Computed values

Compound  Theory  Remark  ΔE_sub of Cl relative to the most stable Cl state there [eV]  E(Cl_Ag + V_Ag pair) − E(most stable Cl state there) [eV]  E(Cl interstitial or interstitialcy) − E(most stable Cl state there) [eV]
chlorine grain-boundary diffusion along the CSL Σ5 (210)[001] symmetric tilt boundary in face-centred cubic silver  PBEsol  the same calculation in r2SCAN missed its lab check  0.00  0.13  0.37